Computed values

crystal & symmetry & functional & result \\
\hline
Sr4In3 & R-3 & DFT-r2SCAN & volumetric mass density 4.68 g cm⁻³; formation energy with respect to competing phases 46 meV per atom; cohesive energy per atom 2.51 eV atom⁻¹; total density of states (TDOS) at E$_{F}$ 0.59 per eV per atom \\
Ba$_{3}$SnN & P6$_{3}$/mmc, hexagonal & r²SCANh & volumetric mass density 5.22 g cm⁻³; formation energy with respect to competing phases 26 meV per atom \\